Simulation summary

InGaAl4P6 [C222], -0.75% uniaxial strain along [010] / GLLB-SC / hole effective mass m_h* harmonically averaged over directions 0.348 m0
Zn2SSe [F-43m, No. 216] / DFT (PBEsol) / E − E(R3m ordering) 0.044 meV/atom
NiRu intermetallic [P4/mmm, No. 123] / DFT (PBEsol) (remark: without LO-TO splitting) / maximum zone-center phonon frequency (no LO-TO splitting) 242 1/cm
Y2ScInN4 (yttrium scandium indium nitride) [Cm, No. 8], (001)-plane biaxial strain: +2%, cell clamped out of plane / DFT (PBEsol) / calculated smallest valence-to-conduction band gap at the same k-point 1.300 eV
Ni6Ge2P [P-62m], -1% biaxial strain in the (0001) plane / SevenNet-l3i5 (machine-learned potential) / strain energy 0.629 meV/atom / mean biaxial stress (tension positive) -0.908 GPa
MnNiP (manganese nickel phosphide) [P-62m, No. 189], -1.6% (11-20) biaxial strain / DFT (PBEsol) / calculated E_gap 0.00 eV
titanium mononitride, +2% (001) biaxial strain / rSCAN / DOS within ~0.2 eV of E_F 0.429 states/eV per atom / mean carrier speed at the Fermi energy 6.995 10⁵ m/s / strain energy 15.25 meV/atom / mean biaxial stress (tension positive) 12.14 GPa
Pb3Ge (lead germanide) [C2/m, No. 12], constrained to the Sn3Ge lattice / DFT (PBE) / DOS within ~0.2 eV of E_F 0.548 states/eV per atom
Pt3SSe5 [P3m1, No. 156] / rev-vdW-DF2 / DOS within ~0.2 eV of E_F 0.167 states/eV per atom
NaErS2 (sodium erbium sulfide) [R-3m, No. 166] / DFT (PBE) / maximum atom-resolved spin moment 2.717 Bohr magnetons
Mg2ZnCl6 (magnesium zinc chloride) [C2/m, No. 12] / PET-OMAD-S+D3(BJ) (machine-learned potential) / K_0 26 GPa
ReMn2Cu3Al6 [C2/m] / PET-OMat-S (machine-learned potential) / atomic volume 13.6 Å³ per atom